Simulation summary

Within r2SCAN, spinel CdAl2S4 (Fd-3m) is found to have an enthalpy of formation of -1.1 eV/atom.

Within r2SCAN, Sm3BO3S3 (P-1) is found to have an enthalpy of formation of -2.9 eV/atom.

Ca2BiScO6 (P21/c) was studied in HSE06, where its largest eigenvalue of the κl tensor at room temperature (HSE06 + BTE) equals 4.55 W m-1 K-1.

Li4CoF7 (F-43m) was studied in r2SCAN+U (remark: without LO-TO splitting), where its top zone-centre optical mode equals 675 cm^-1.